Simulation summary

When the zinc–gallium complex (Zn(Si)–Ga(Si)) in diamond cubic Si [Fd-3m, no. 227] (charge 0, spin 1/2, about Cs symmetry, nucleus: Si with 3 Si at 2.32 to 2.36 Å and 1 Zn at 2.39 Å, with the most spin, mean of 2 alike) is calculated with HSE06 (remark: probably depends on the cell's size), the net spin within the atom's Voronoi cell is 0.139 electrons, the s-orbital spin population in the atom's PAW sphere is 0.006 electrons, the p-orbital spin population in the atom's PAW sphere is 0.059 electrons and the d-orbital spin population in the atom's PAW sphere is 0.001 electrons.